According to PBE0, beryllium dichloride (BeCl2) (Pa-3) has an electronic permittivity of 2.44, a lowest optical vibration at Γ of 41 cm⁻¹ and a highest vibration at Γ, with the longitudinal shift of 666 cm⁻¹.
According to r2SCAN, thallium(I) orthovanadate (Tl3VO4) (I-43m) has an energy of formation of -1.60 eV per atom.
According to r2SCAN+U, Cu2Ta4O11 (R-3c) has a shear modulus of 39 GPa and a Young's modulus of 109 GPa.
At the r2SCAN level, Al4SiO8 (C2/m) shows a volume of 9.5 Å³ per atom.
According to r2SCAN+U, Cu5ZnPt2O8 (Immm) has a shear modulus of 33 GPa and a Young's modulus of 93 GPa.
At the HSE06 level, NdZnPO (R-3m) (remark: 4f levels left out) shows a computed least direct gap of 2.09 eV and a computed band gap with spin-orbit coupling of 1.99 eV.
At the r2SCAN level, 1T-niobium(IV) sulfide shows a spin polarisation of the current, negative for the minority spin of 0.00 %, a lowest plasma frequency of any direction of 2.42 eV, a highest plasma frequency of any direction of 5.24 eV, a resistivity times mean free path of 13.0 10⁻¹⁶ Ω m², a resistivity times mean free path, along the best axis of 10.0 10⁻¹⁶ Ω m² and a resistivity times mean free path, along the worst axis of 34.1 10⁻¹⁶ Ω m².
At the r2SCAN level, Ti4ScC4O (I4/mmm) shows a computed band gap of 0.00 eV.
According to HSE06, on the structure from r2SCAN+rVV10, wurtzite boron bismuthide has an electronic permittivity in HSE06 of 13.45.
According to r2SCAN+rVV10, SnY2SiTe6 (Cmc21) has a density of 5.20 g/cm³, an energy above competing phases of 51 meV/atom and a cohesive energy of 4.07 eV/atom.
According to HSE06, Cu3Y2TlO6 (C2/m) (temperature: 300, grain: 50) has a lattice thermal conductivity in its best direction at 300 K by the Boltzmann equation in HSE06 of 16.31 W/(m K), a mean lattice thermal conductivity with one isotope of each element at 300 K by the Boltzmann equation in HSE06 of 11.13 W/(m K), a share of the heat-carrying phonons' scattering that is by four-phonon collisions at 300 K by the Boltzmann equation in HSE06 of 9.0 %, a free path beyond which half of the heat is carried at 300 K by the Boltzmann equation in HSE06 of 117.0 nm, a lattice thermal conductivity along a at 300 K by the Boltzmann equation in HSE06 of 8.75 W/(m K) and a lattice thermal conductivity along b at 300 K by the Boltzmann equation in HSE06 of 8.13 W/(m K).
According to Boltzmann equation in PET-MAD, on a structure that the potential relaxed and DFT didn't, Mg2SeS (P3m1) (temperature: 300) has a mean lattice thermal conductivity at 300 K by the Boltzmann equation in a learned potential of 18.98 W/(m K), a lattice thermal conductivity in its best direction at 300 K by the Boltzmann equation in a learned potential of 21.03 W/(m K), a lattice thermal conductivity in its worst direction at 300 K by the Boltzmann equation in a learned potential of 14.89 W/(m K), a ratio of the best direction's lattice thermal conductivity to the worst's at 300 K by the Boltzmann equation in a learned potential of 1.41, a mean lattice thermal conductivity with one isotope of each element at 300 K by the Boltzmann equation in a learned potential of 20.30 W/(m K) and a mean width of the phonons, as a share of their frequency, at 300 K by the Boltzmann equation in a learned potential of 0.72 %.